Within DFT (PBEsol), RbNbO3 (P4mm) (remark: doubtful) is found to have a c lattice constant of 5.456 Å.
Within DFT (r2SCAN), rhombohedral V$_{3}$Sb$_{2}$ (R$\bar{3}$m, No. 166) (+2% (0001) biaxial strain, out-of-plane dimension fixed) is found to have a density of states within about 0.2 eV of the Fermi energy of 0.798 states/eV per atom, a total energy per atom referenced to zero strain of 12.57 meV/atom and a direction-averaged in-plane stress σ$_{ip}$ (positive for tension) of 5.426 GPa.
BaZrSn2O7 (Imma) was studied in DFT (PBEsol), where its enthalpy of formation equals -2.4 eV/atom.
MgZnO2 (R3m) (+1.6% biaxial strain in the (0001) plane) was studied in DFT (PBE), where its total energy per atom referenced to zero strain equals 4.883 meV/atom and its direction-averaged in-plane stress σ$_{ip}$ (positive for tension) equals 3.852 GPa.
Within GFN1-xTB (tight binding), rhombohedral SnSi$_{6}$C$_{7}$ (R3m, No. 160) is found to have a conduction-band effective mass of 0.74 m₀.
Within AM05, ZrTiO4 (Pmma) (-4.5% biaxial strain in the (001) plane) is found to have a total energy per atom referenced to zero strain of 42.86 meV/atom and a direction-averaged in-plane stress σ$_{ip}$ (positive for tension) of -11.84 GPa.
Within PET-OMAD-S (machine-learned potential), tetragonal Re$_{2}$Pb (I4/mmm, No. 139) (remark: without LO-TO splitting) is found to have a highest optical phonon frequency at Γ of 203 cm⁻¹.
orthorhombic Sn$_{2}$CSe$_{6}$ (C222, No. 21) was studied in DFT (PBEsol), where its length of lattice vector a equals 6.361 Å, its unit-cell parameter b equals 12.88 Å, its c lattice constant equals 7.212 Å, its density equals 4.065 g cm⁻³, its average nearest-neighbor distance equals 2.245 Å and its shortest bond length from Se to its first coordination sphere equals 1.991 Å.
hexagonal Fe$_{7}$Ni (P$\bar{6}$m2, No. 187) (uniaxial strain ε = -2% along [0001]) was studied in DFT (PBEsol), where its computed band gap equals 0.0 eV.
tetragonal MgSrO$_{4}$ (I422, No. 97) was studied in hybrid DFT (HSE06), where its computed band gap equals 4.5 eV.
AlGaMgO4 (R3m) (-1.2% biaxial strain in the (11-20) plane) was studied in DFT (PBEsol), where its strain component in the direction normal to (11$\bar{2}$0) equals 1.354 %.
trigonal InAl$_{5}$P$_{6}$ (P3m1, No. 156) was studied in GFN1-xTB (tight binding), where its G$_{H}$ equals 31.44 GPa, its E$_{Hill}$ equals 81.99 GPa, its elastic constant C$_{11}$ equals 114.7 GPa, its elastic constant C$_{12}$ equals 51.78 GPa, its elastic constant C$_{13}$ equals 40.59 GPa and its elastic constant C$_{33}$ equals 131.8 GPa.
tetragonal KMgLuN$_{2}$ (P$\bar{4}$m2, No. 115) (at 3 GPa) was studied in WC, where its directionally averaged hole effective mass (harmonic mean) equals 1.925 m₀.
hexagonal ordered YIn$_{0.5}$Ga$_{0.5}$O$_{3}$ (P$\bar{6}$m2, No. 187) ((0001) biaxial strain, ε = +2%) was studied in DFT (PBEsol), where its strain component in the direction normal to (0001) equals -2.279 %.
Ag2PbGeS4 (Ama2) was studied in DFT (PBE), where its density of states within about 0.4 eV of the Fermi energy equals 0.135 states/eV per atom.
Within PET-MAD-S 1.6 (machine-learned potential), ScZn2Te3F (P-6m2) is found to have an elastic constant C$_{44}$ of 9.11 GPa, a Hill-averaged Poisson ratio of 0.391, an aggregate compressional wave velocity V$_{P}$ of 3.747 km s⁻¹, a v$_{t}$ (polycrystal) of 1.583 km s⁻¹ and an elastic Debye temperature θ$_{D}$ of 191.9 K.